First-principles data

Calculations on HfMoGa intermetallic (space group I4mm) with PBEsol+DMFT yield a largest long-lived d-shell local moment in the paramagnetic state of 0.234 Bohr magnetons, a largest instantaneous d-shell moment m_inst of 1.770 Bohr magnetons and a quasiparticle mass enhancement of 1.120.
Calculations on RhCu5 intermetallic (space group P2/m) with PBEsol+DMFT yield a largest long-lived d-shell local moment in the paramagnetic state of 0.086 Bohr magnetons, a largest instantaneous d-shell moment m_inst of 1.100 Bohr magnetons and a quasiparticle mass enhancement of 1.086.
With PBEsol+DMFT, we obtain for the manganese aluminum germanide Mn2AlGe (space group I4mm) (+1% uniaxial strain along [110]) a largest long-lived d-shell local moment in the paramagnetic state of 0.427 Bohr magnetons, a largest instantaneous d-shell moment m_inst of 2.013 Bohr magnetons and a quasiparticle mass enhancement of 1.559.
Calculations on ZrHfNbN3 (space group P3m1) with PBEsol+DMFT yield a largest long-lived d-shell local moment in the paramagnetic state of 0.102 Bohr magnetons, a largest instantaneous d-shell moment m_inst of 1.605 Bohr magnetons and a quasiparticle mass enhancement of 1.055.